Simulation summary

interstitial B near the interface of HfO2/SiO2 on Si(001) (model 2), 0.0 Å into the amorphous SiO2 from interface 3, the second interface of SiO2 with HfO2, bonded to 2 O at charge +3, bonded to 2 Hf + 1 O at charge -1; TASK (remark: one site in one model; includes a wider rearrangement of the stack; the defect moves or rebonds away from this site; not converged with the cell's size; its depth differs with its charge; the same calculation in HSE06 missed its lab check); effective correlation energy U (charge +2) -1.15 eV; effective correlation energy U (charge +1) 4.07 eV; effective correlation energy U (charge 0) -1.41 eV